Simulation summary

Q: What does r2SCAN give for SrRhSi (space group P2$_{1}$3, #198)?
A: The minimum rhodium–silicon bond distance d$_{min}$ is 2.32 Å and the minimum strontium–rhodium bond distance d$_{min}$ is 3.01 Å.

Task: estimate the r2SCAN+rVV10 result for KLi$_{2}$Br$_{3}$ (space group Immm, #71).
Answer: electron effective mass along [100] 0.37 m0, m$_{e}$*[001] 0.38 m0 and electron effective mass along the b axis 0.40 m0

Task: estimate the r2SCAN result for Sr$_{2}$P$_{7}$Br (space group P2$_{1}$/m, #11).
Answer: first-neighbor distance r(P–P) 2.14 Å and minimum strontium–bromine bond distance d$_{min}$ 3.12 Å

Q: What does r2SCAN+rVV10 give for CuReCl6 (space group C2/m)?
A: The 3d-projected local density of states at the Fermi level per eV per copper atom is 0.61, the 5d-projected local density of states at the Fermi level per eV per rhenium atom is 0.33 and the 3p-projected local density of states at the Fermi level per eV per chlorine atom is 0.13.

Q: What does r2SCAN give for Na$_{3}$Ca$_{2}$RuO$_{6}$ (space group C2/m, #12)?
A: The minimum ruthenium–oxygen bond distance d$_{min}$ is 1.99 Å, the minimum calcium–oxygen bond distance d$_{min}$ is 2.31 Å and the minimum sodium–oxygen bond distance d$_{min}$ is 2.34 Å.

Task: estimate the r2SCAN+rVV10 result for Sr2CdBiSb (space group Cmc21).
Answer: ΔE$_{f}$ -1.0 eV per atom

Task: estimate the HSE06 result for KAgUSe$_{3}$ (space group Cmcm, #63).
Answer: calculated min. direct gap 2.04 eV

Task: estimate the r2SCAN result for CdSiAsP (space group Cc, #9).
Answer: elastic constant C$_{11}$ 133 GPa, elastic constant C$_{12}$ 36.7 GPa, elastic constant C$_{13}$ 60.7 GPa, elastic constant C$_{22}$ 132 GPa, elastic constant C$_{23}$ 60.6 GPa and elastic constant C$_{33}$ 98.2 GPa